{"compound": "Ti2Mo", "space_group": "No. 139", "method": "DFT-PBEsol", "volume [Å³ per atom]": 15.9}
{"compound": "La4C4SO3", "space_group": "No. 8", "method": "MACE-MPA-0+D3(BJ) (machine-learned potential)", "elastic Debye temperature [K]": 244.7}
{"compound": "ScTe", "space_group": "No. 194", "system": "ε_biax = +1.6% in the (0001) plane, all other strains zero", "method": "DFT-r2SCAN", "mean distance to the nearest neighbour [Å]": 2.950, "shortest distance from Te to its first shell of neighbours [Å]": 2.928, "longest distance from Te to its first shell of neighbours [Å]": 3.015}
{"compound": "ScTiCu", "space_group": "No. 129", "method": "DFT-r2SCAN", "volume [Å³ per atom]": 17.4}
{"compound": "Mg2TiSnO6", "space_group": "R3", "method": "RPA@r2SCAN", "formation energy [eV per atom]": -2.76}
{"compound": "Ca2Mg3Al", "space_group": "R-3m", "method": "PET-OMAD-S (machine-learned potential)", "bulk modulus [GPa]": 32}
{"compound": "Pd4Si", "space_group": "No. 65", "method": "PET-OMat-S (machine-learned potential)", "volume [Å³ per atom]": 15.5}
{"compound": "BaSr2Mg2As4", "space_group": "No. 12", "method": "DFT-HSE06", "energy of mixing from Ba3Mg2As4 and Sr3Mg2As4 in the C2/m structure [meV/atom]": 25.36}
{"compound": "KLiCu2Br4", "space_group": "I222", "method": "vdW-DF3-opt2", "volume [Å³ per atom]": 26.5}
{"compound": "wurtzite CdSe", "space_group": "P63mc", "system": "-1.5% biaxial strain in the (11-20) plane, other dimensions held", "experimental value": "CdSe (P63mc): band gap 1.75 eV (n-type)", "method": "DD-RSH-CAM", "calculated smallest direct gap [eV]": 1.824}
{"compound": "InGa3PSb3", "space_group": "No. 156", "system": "ε_[0001] = +1%, uniaxial", "method": "PET-OMat-S (machine-learned potential)", "volume [Å³ per atom]": 29.4}
{"compound": "Cd3In2GaAs3S3", "space_group": "No. 8", "method": "DFT-r2SCAN", "formation energy [eV per atom]": -0.61}
{"compound": "La3GeS2", "space_group": "No. 164", "method": "DFT-r2SCAN", "density [g/cm³]": 5.546, "mean distance to the nearest neighbour [Å]": 2.993, "lattice constant a [Å]": 4.304, "lattice constant c [Å]": 10.33, "mean distance from the La site to its 6 nearest neighbours [Å]": 3.024}
{"compound": "HfSn2PtS8", "space_group": "No. 12", "method": "DFT-PBEsol", "lowest optical phonon at the zone centre (negative if imaginary) [cm⁻¹]": -67.80}
{"compound": "Rb4H4TeS3", "space_group": "No. 8", "method": "DFT-HSE06", "lattice constant a [Å]": 14.83, "lattice constant b [Å]": 5.451, "lattice constant c [Å]": 9.765, "density [g/cm³]": 2.948, "mean distance to the nearest neighbour [Å]": 2.010, "β of the conventional cell [°]": 125.6}
{"compound": "SnTeSe4", "space_group": "C2/m", "method": "HSE06+D3(BJ)", "volume [Å³ per atom]": 25.1}
{"compound": "CdBe3SeTe3", "space_group": "R3m", "system": "at 2 GPa", "method": "DFT-r2SCAN", "lattice constant a [Å]": 4.024, "lattice constant c [Å]": 39.87, "density [g/cm³]": 5.356, "mean distance to the nearest neighbour [Å]": 2.385, "mean distance from the Be site to its 4 nearest neighbours [Å]": 2.426}
{"compound": "CdPb5Se6", "space_group": "No. 12", "method": "DFT-r2SCAN", "longitudinal speed of sound in a polycrystal [km/s]": 3.274, "transverse speed of sound in a polycrystal [km/s]": 1.792, "elastic Debye temperature [K]": 194.9}
{"compound": "K4Pd2SO5", "space_group": "No. 8", "method": "DFT-HSE06", "formation energy [eV per atom]": -0.72}
{"compound": "Ag3NbS2TeSe", "space_group": "Cm", "system": "-1% biaxial strain in the (001) plane", "method": "DFT-PBEsol", "remark": "without LO-TO splitting", "highest zone-center phonon [cm⁻¹]": 387}
{"compound": "Hf2TaSi6", "space_group": "No. 21", "method": "SevenNet-0 (machine-learned potential)", "lowest optical phonon at the zone centre (negative if imaginary) [cm⁻¹]": 78.32}
{"compound": "TiNi2B2", "space_group": "I4/mmm", "method": "DFT-PBEsol", "remark": "without LO-TO splitting", "highest zone-center phonon [cm⁻¹]": 830}
{"compound": "Ni3PdZn4As4", "space_group": "No. 215", "method": "DFT-HSE06", "formation energy [eV per atom]": -0.32}
{"compound": "TiCrNiAl", "space_group": "F-43m", "system": "+2.4% uniaxial strain along [001], other dimensions held", "method": "DFT-r2SCAN", "magnetic moment [μB per atom]": 1.25}
{"compound": "Pt7Ga", "space_group": "No. 225", "method": "DFT-PBEsol", "bulk modulus [GPa]": 268}
{"compound": "GaAlB2N4", "space_group": "Pm", "method": "DFT-PBEsol", "formation energy [eV per atom]": -0.97}
{"compound": "Ti2MoNbC4", "space_group": "No. 99", "method": "PET-MAD-S 1.6 (machine-learned potential)", "volume [Å³ per atom]": 10.5}
{"compound": "Ga4BNP4", "space_group": "No. 160", "method": "DFT-PBEsol", "volume [Å³ per atom]": 16.5}
{"compound": "MgAl2O4", "space_group": "No. 63", "system": "ε_[100] = +1.5%, uniaxial", "method": "OFR2", "energy relative to the unstrained cell [meV/atom]": 2.576, "uniaxial stress, positive in tension [GPa]": 6.739}
{"compound": "ordered Ga0.2Al0.8Sb", "space_group": "No. 119", "method": "optB86b-vdW", "electron effective mass [electron masses]": 0.08}
{"compound": "CdGa2Te4", "space_group": "No. 166", "experimental value": "CdGa2Te4 (defect chalcopyrite, I-4): density 5.77 g/cm³", "method": "r2SCAN+D3(BJ)", "density [g/cm³]": 5.748, "mean distance to the nearest neighbour [Å]": 2.641, "lattice constant a [Å]": 4.257, "lattice constant c [Å]": 42.10, "mean distance from the Cd site to its 6 nearest neighbours [Å]": 2.928}
{"compound": "RuPdSi2", "space_group": "Fm-3m", "method": "HISS", "calculated band gap [eV]": 0.00}